Calculated properties

Crystal & System & Theory & Remark & d$_{33}$,eff of a clamped film along the film normal [pm/V] \\
\hline
polar o-phase of Hf$_{0.5}$Zr$_{0.5}$O$_{2}$ (Pca2₁) & (101) film at +1% biaxial strain, one quasi-random Hf16Zr16O64 cell, single domain, axis 1 the long one and 3 along the polarization as counted from fluorite & GGA-PBEsol & not checked against measurements & -3.10 \\
Mg/Ti co-substituted wurtzite AlN with cation-site fractions of 8.33% Mg and 8.33% Ti & (0001) film at -1% biaxial strain, one quasi-random Al40Mg4Ti4N48 cell, single domain & r2SCAN meta-GGA & the same calculation in r2SCAN+rVV10 missed its lab check & 4.54 \\
germanium-doped ZrO$_{2}$ in the polar Pca2_1 phase, Ge on 6.25% of cation sites & (111) film at 0% biaxial strain, one quasi-random Zr30Ge2O64 cell, single domain, axis 1 the long one and 3 along the polarization as counted from fluorite & GGA-PBEsol & not checked against measurements & -3.73 \\
Mg/Ti co-substituted wurtzite GaN with cation-site fractions of 16.7% Mg and 16.7% Ti & (0001) film at -2% biaxial strain, one quasi-random Ga32Mg8Ti8N48 cell, single domain & r2SCAN meta-GGA & the same calculation in r2SCAN+rVV10 missed its lab check & 1.99 \\
polar o-HfO$_{2}$ with 6.25% of the cations replaced by Mg and 3.12% of the O sites left vacant as compensation & (111) film at 0% biaxial strain, one quasi-random Hf30Mg2O62 cell, single domain, axis 1 the long one and 3 along the polarization as counted from fluorite & GGA-PBEsol & not checked against measurements & -0.79 \\
polar orthorhombic (Pca21) Hf0.5Zr0.5O2 with Gd on 6.25% of the cation sites and compensating vacancies on 1.56% of the O sites & (001) film at -2% biaxial strain, one quasi-random Hf15Zr15Gd2O63 cell, single domain, axis 1 the long one and 3 along the polarization as counted from fluorite & GGA-PBEsol & not checked against measurements & -2.39 \\
wurtzite-structure Al$_{0.75}$Sc$_{0.25}$N with 6.25% cation-site occupancy by hafnium and 2.08% charge-compensating metal-site vacancies & (0001) film at -3% biaxial strain, one quasi-random Al32Sc12Hf3N48 cell, single domain & DFT-LDA & the same calculation in r2SCAN+rVV10 missed its lab check & 8.53 \\
wurtzite Al0.67Sc0.33N with Ga on 16.7% of the cation sites & (0001) film at +3% biaxial strain, one quasi-random Al24Sc16Ga8N48 cell, single domain & DFT-LDA & the same calculation in r2SCAN+rVV10 missed its lab check & 27.51 \\